First-principles data

1. CsSc2TaO6 [R-3], (0001) surface: r2SCAN meta-GGA (remark: may be polar) E_surf 0.8 J/m2
2. Cu3Ta7O19 [P21/m], (010) surface: r²SCAN+U E_surf 1.2 J/m2
3. Bi2Mn2O7(2 1 0) slab [Fd-3m]: r²SCAN+U (remark: may be polar) E_surf 0.9 J/m2
4. Ba3Y4O9(11-26) slab [R3]: r2SCAN meta-GGA E_surf 1.1 J/m2
5. Nb6RhAl(2 2 1) slab [Pm-3]: r2SCAN meta-GGA E_surf 2.5 J/m2
6. AgSi2P3(0 1 0) slab [Cmc2_1]: r2SCAN meta-GGA E_surf 0.7 J/m2
7. Si4C3(3 3 2) slab [I2_13]: r2SCAN meta-GGA (remark: may be polar) E_surf 2.3 J/m2
8. Sb3AsO6(1 0 5) slab [Pc]: r²SCAN+rVV10 (remark: may be polar) E_surf 0.4 J/m2
9. silver(I) tricyanomethanide (AgC4N3) [Ima2], (0 3 1) surface: r²SCAN+rVV10 (remark: perhaps lowered by a distortion) E_surf 0.4 J/m2
10. Cs4GeTe4(2 1 1) slab [P-43n]: r²SCAN+rVV10 E_surf 0.3 J/m2
11. Cs2GeCl2F2(1 2 0) slab [Fmm2]: r²SCAN+rVV10 E_surf 0.2 J/m2
12. Ag2Mg2CdTe4(3 1 0) slab [C2/m]: r²SCAN+rVV10 E_surf 0.4 J/m2